DD-PBE0 on HSE06 geometries run on diamond cubic Si (space group Fd-3m), interstitial vanadium (V, which isn't a vacancy), charge +1, spin 2, about D2d symmetry, nucleus: Si with 4 Si at 2.35 to 2.42 Å and 1 V at 2.75 Å, 2.75 Å from the atom with the most spin, mean of 2 alike (remark: the ground state is unsure; the isotropic part lacks core polarization) finished: Si-29 contact hyperfine constant = 1.42 MHz, ²⁹Si anisotropic hyperfine parameter b (with A∥ = a + 2b) = -2.28 MHz
hybrid DFT (HSE06) run on beta-trisilicon tetranitride, silicon-on-nitrogen antisite defect, charge 0, spin 1/2, on the N site with 3 Si at a mean 1.73 Å, about C3h symmetry, nucleus: Si with 3 Si at 2.12 Å, part of the defect and with the most spin (remark: this charge is never the stable one; the isotropic part lacks core polarization) finished: Si-29 contact hyperfine constant = -79.2 MHz, ²⁹Si anisotropic hyperfine parameter b (with A∥ = a + 2b) = -80.2 MHz
PBEsol on HSE06 geometries run on 4H-SiC (space group P63mc), N on C's site next to interstitial H, 4H polytype, charge +1, spin 1/2, on the quasi-cubic site of C, about Cs symmetry, nucleus: Si with 4 C at 1.88 to 1.90 Å, 3.94 Å from the atom with the most spin, mean of 2 alike (remark: this charge is never the stable one; the isotropic part lacks core polarization) finished: Si-29 contact hyperfine constant = -27.9 MHz, ²⁹Si anisotropic hyperfine parameter b (with A∥ = a + 2b) = -4.09 MHz
DD-PBE0 on HSE06 geometries run on alpha-quartz silicon(IV) oxide, hydrogen-magnesium pair (Hᵢ–Mg_Si), charge 0, spin 1/2, about C1 symmetry, nucleus: Si with 4 O at 1.61 Å, 1.61 Å from the atom with the most spin (remark: the isotropic part lacks core polarization) finished: Si-29 contact hyperfine constant = 23.2 MHz, ²⁹Si anisotropic hyperfine parameter b (with A∥ = a + 2b) = 0.52 MHz
hybrid DFT (HSE06) run on Si2N2O (space group Cmc21), B on Si's site, charge +1, spin 1, about C1 symmetry, nucleus: Si with 1 O at 1.60 Å and 3 N at 1.70 to 1.82 Å, 1.82 Å from the atom with the most spin (remark: the isotropic part lacks core polarization) finished: Si-29 contact hyperfine constant = 13.5 MHz, ²⁹Si anisotropic hyperfine parameter b (with A∥ = a + 2b) = 0.22 MHz